Simulation summary

With r²SCAN, we obtain for LaNi6Ge4 in P-6m2 a bulk modulus of 155 GPa.

Calculations on La4GaTe3 in Pm-3m with r2SCAN+rVV10 yield a bulk modulus of 59 GPa.